According to HSE06@PBE, an isolated sheet of 2H-WTe2 (layer count 2) has an E_vac − E_CBM of 3.34 eV. According to PBE, a (001) slab of monoclinic HfO2 in P21/c (thickness t = 7.9 Å) has an E_vac − E_CBM of 2.80 eV. When HfO2 (phase not stated) is measured, the electron affinity is 2.7 eV. According to PBEsol, a (100) slab of orthorhombic MgZn2Te3 in Imm2 (thickness t = 6.5 Å) has an E_vac − E_CBM of 3.66 eV. At the r2SCAN+rVV10 level, an isolated sheet of 3R-MoS2 (layer count 5) (remark: doubtful) shows an E_vac − E_CBM of 4.64 eV. In the lab, MoS2 (P63/mmc) shows an electron affinity of 4 eV. At the LDA level, a (100) slab of orthorhombic Al5PAs4 in Imm2 (thickness t = 6.0 Å) shows an E_vac − E_CBM of 5.33 eV. At the PBE level, a (11-20) slab of ferroelectric LiNbO3 in R3c (thickness t = 10.3 Å) shows an E_vac − E_CBM of 3.79 eV. When LiNbO3 (R3c) is measured, the electron affinity is 1.5 eV. At the HSE06@PBE level, a (111) slab of vacancy-ordered double perovskite Rb2TeCl6 (thickness t = 6.1 Å) shows an E_vac − E_CBM of 3.11 eV. According to HSE06, a (110) slab of cubic BAs in F-43m (thickness t = 15.3 Å) has an E_vac − E_CBM of 4.47 eV. According to HSE06, the (010) surface of CoAuC2Se2 in Pc (5.6 Å film) has an E_vac − E_CBM of 4.06 eV. According to PBE, a (110) slab of cubic LiZnN in F-43m (thickness t = 7.0 Å) has an E_vac − E_CBM of 2.38 eV. At the HSE06@PBE level, Si substituting for N in a sheet of BN (1 in 16) (remark: doubtful) shows an E_vac − E_CBM of 4.02 eV. According to rSCAN, the (010) surface of Cd3ZnSe2Te2 in Cm (4.4 Å film) has an E_vac − E_CBM of 3.57 eV.